Simulation summary

crystal & method & result \\
\hline
Σ3(112) grain boundary in Cu with S at interstitial sites 1 and 2 (2-fold supercell) & PET-MAD (a learned potential) & average segregation energy per defect -0.356 eV; grain boundary energy 0.291 J/m²; excess volume V$_{ex}$ 1.38 angstrom \\
Σ3(112) grain boundary in Mo with O in hole 1 and O in hole 2 and O for its tight atom, in a 2-fold cell & PET-MAD (a learned potential) & average segregation energy per defect -1.87 eV; grain boundary energy -3.11 J/m²; excess volume V$_{ex}$ 0.870 angstrom \\
Ru (10$\bar{1}$4) grain boundary (structure 2) with C at interstitial site 2 and a vacancy at the loose site & PET-MAD (a learned potential) & average segregation energy per defect -0.791 eV; grain boundary energy 1.98 J/m²; excess volume V$_{ex}$ 0.799 angstrom \\
molybdenum Σ = 3 (111) boundary with one compressed-site vacancy per 2-fold supercell & PET-MAD (a learned potential) & average segregation energy per defect -1.40 eV; grain boundary energy 2.38 J/m²; excess volume V$_{ex}$ 0.228 angstrom \\
Σ19(331) grain boundary in Ir with Si at interstitial site 1 & r2SCAN & average segregation energy per defect -1.24 eV; grain boundary energy 0.19 J/m²; excess volume V$_{ex}$ 0.828 angstrom; specific resistance 0.7391 fΩ m² \\
a (10-11) grain boundary in Ru with its tight atom taken out, in a 2-fold cell & PET-MAD (a learned potential) & average segregation energy per defect -0.5 eV; grain boundary energy 1.46 J/m²; excess volume V$_{ex}$ 0.347 angstrom \\
a Σ19(116) grain boundary in Cu, second form, with C in hole 2 and C for its roomy atom & PET-MAD (a learned potential) & average segregation energy per defect 0.301 eV; grain boundary energy 1.07 J/m²; excess volume V$_{ex}$ 0.638 angstrom \\
Ru (11$\bar{2}$2) grain boundary with substitutional S at the loose site & PET-MAD (a learned potential) & average segregation energy per defect 0.221 eV; excess volume V$_{ex}$ 0.739 angstrom \\
a Σ3(112) grain boundary in Mo with C in hole 1 and S for its tight atom & PET-MAD (a learned potential) & average segregation energy per defect -0.889 eV; excess volume V$_{ex}$ 1.58 angstrom \\
Σ19(331) boundary in copper with the atom at its large-volume site removed & PET-MAD (a learned potential) & average segregation energy per defect -1.19 eV; excess volume V$_{ex}$ 0.263 angstrom \\
Σ3(111) grain boundary in Mo with O in hole 1 and S in hole 3 and its roomy atom taken out and S for its tight atom & r2SCAN & average segregation energy per defect -1.96 eV; grain boundary energy -2.42 J/m²; excess volume V$_{ex}$ 2.78 angstrom \\
a (11-23) grain boundary in Ru with O in hole 3 & PET-MAD (a learned potential) & average segregation energy per defect -1.75 eV; grain boundary energy 0.611 J/m²; excess volume V$_{ex}$ 0.418 angstrom \\
Σ11(113) grain boundary in Ir with H in hole 1 and H in hole 2 and Si for its roomy atom and Si for its tight atom, in a 2-fold cell & r2SCAN & average segregation energy per defect -0.465 eV; grain boundary energy -0.616 J/m²; excess volume V$_{ex}$ 1.54 angstrom \\
Σ17(223) grain boundary in Cu with C at interstitial site 2 and S at the tight substitutional site & r²SCAN (relaxing) & average segregation energy per defect -0.368 eV; grain boundary energy 0.266 J/m²; excess volume V$_{ex}$ 0.876 angstrom; specific resistance 0.8008 fΩ m² \\
a Σ3(111) grain boundary in Cu with its roomy atom taken out and O for its tight atom, in a 3-fold cell & PET-MAD (a learned potential) & average segregation energy per defect -0.143 eV; grain boundary energy 0.891 J/m²; excess volume V$_{ex}$ 1.44 angstrom \\
Σ19(331) grain boundary in Ir with P at interstitial site 1 & PET-MAD (a learned potential) & average segregation energy per defect -1.58 eV; grain boundary energy -0.26 J/m²; excess volume V$_{ex}$ 0.758 angstrom \\
Ru (10$\bar{1}$1) GB with B interstitials at sites 2 and 3 & PET-MAD (a learned potential) & average segregation energy per defect -1.05 eV; excess volume V$_{ex}$ 1.02 angstrom \\
Σ5(210) grain boundary in Cu with C at interstitial site 1 and O at interstitial site 2 & PET-MAD (a learned potential) & average segregation energy per defect -0.885 eV; grain boundary energy -1.01 J/m²; excess volume V$_{ex}$ 1.78 angstrom \\
a (10-14) grain boundary in Ru with S in hole 2 and O for its roomy atom & PET-MAD (a learned potential) & average segregation energy per defect -1.11 eV; grain boundary energy 0.264 J/m²; excess volume V$_{ex}$ 1.02 angstrom \\
Σ5 twist (100) grain boundary in Cu with O in hole 2 and S for its roomy atom and S for its tight atom & PET-MAD (a learned potential) & average segregation energy per defect -0.245 eV; grain boundary energy 0.452 J/m²; excess volume V$_{ex}$ 1.43 angstrom \\
Σ17(410) Mo grain boundary doped interstitially with C at position 1 & PET-MAD (a learned potential) & average segregation energy per defect -2.04 eV; excess volume V$_{ex}$ 0.253 angstrom \\
O-decorated Rh Σ5(310) grain boundary (one O atom in each of interstitial voids 1 and 2) & PET-MAD (a learned potential) & average segregation energy per defect -1.52 eV; excess volume V$_{ex}$ 1.09 angstrom \\
Σ5(210) GB in Co with P substituted at the compressed site & PET-OMATPES (a learned potential) & average segregation energy per defect -1.98 eV; grain boundary energy -0.802 J/m²; excess volume V$_{ex}$ 0.741 angstrom \\
Mo Σ7(123) GB with interstitial S at site 1 and substitutional Cl at the large-volume site & PET-MAD (a learned potential) & average segregation energy per defect -2.27 eV; grain boundary energy -2.16 J/m²; excess volume V$_{ex}$ 1.76 angstrom \\